Calculated properties

We ran r2SCAN+D3(BJ) on CaSbSe3 [R-3] and found that its mass density is 4.449 g/cm³, its ⟨dNN⟩ is 2.587 Å, its cell parameter a is 7.003 Å, its c lattice constant is 21.03 Å and its average distance from the Se site to its first coordination shell is 2.485 Å.

We ran SevenNet-l3i5 (machine-learned potential) on Au2MoO4 [Fd-3m] and found that its minimum optical phonon frequency ω_min at the Γ point (imaginary modes negative) is -130.5 1/cm.